Pd25Ge9 [P-3], Sb substituting for Ge (8-fold site), 1 in 9 | DFT-LDA (remark: doubtful: it includes the strain energy of another functional's geometry) | substitutional energy 0.57 eV
La5YAs6 [C2/m], Vac_As^× (site 2 of 2), 36-atom supercell, referenced to the pure elements | HSE06 hybrid DFT (remark: doubtful: it includes the strain energy of another functional's geometry) | ΔEf 3.51 eV
Zr3AlN [Cmcm] | r2SCAN meta-GGA | cell volume per atom 17.5 Å3/atom
Ca2MnBiO6 [C2/m], (010) surface, 11.1 Å film | r2SCAN meta-GGA (remark: not the ground state) | calculated band gap Eg 0.00 eV
Si4C [R-3m] | r2SCAN meta-GGA | lattice parameter along the a axis 3.528 Å | c 44.44 Å | density 2.587 g/cm³ | avg. NN distance rNN 2.084 Å | shortest interatomic contact 1.910 Å
normal spinel manganese gallium oxide | HSE06 hybrid DFT (remark: not the ground state) | magnetic moment per atom 0.71 μ_B/atom
MgBeSn2As4 [I-4], Ag substituting for Mg, 1 in 4 | PBEsol+D3(BJ) (remark: doubtful: it includes the strain energy of another functional's geometry) | substitutional energy 1.68 eV
TmFe2Si2 [I4/mmm] | LDA+U | calculated band gap Eg 0.00 eV